According to LDA, Pb2SnSiO8 in P2/m (remark: doubtful: it includes the strain energy of another functional's geometry) has an energy of formation of -1.73 eV/atom. According to GGA-PBEsol, Sc3IrRuTl in I4/mmm has a bulk modulus of 118 GPa. According to LDA+U, VPb2I6 in C2/m has a largest spin moment on one atom of 2.707 μB. According to HSE, W3TiCN3 in Amm2 has a volume of 9.9 Å³/atom. At the GGA-PBEsol level, B19 PtV (-1.6% axial strain in the [010] direction) shows a lowest optical phonon at the zone centre (negative if imaginary) of 96.18 cm⁻¹. According to vdW-DF3-opt1, SnSiO4 in P2221 (remark: doubtful) has a hole mass (harmonic mean over directions) of 3.428 m_e. At the GFN1-xTB (tight binding) level, B4NP2As in Pm shows an elastic Debye temperature of 788.1 K. When ZrS2 (P-3m1) is measured, the thermal conductivity is 2.22 W/(m K). According to PET-OMat-S+D3(BJ) (machine-learned potential), 1T-zirconium disulfide in P-3m1 has a mean lattice thermal conductivity at 300 K of 10.89 W/(m K), a lattice thermal conductivity across the c axis at 300 K of 14.54 W/(m K), a lattice thermal conductivity along the c axis at 300 K of 3.582 W/(m K) and a mean lattice thermal conductivity at 300 K with a single isotope of each element of 11.08 W/(m K).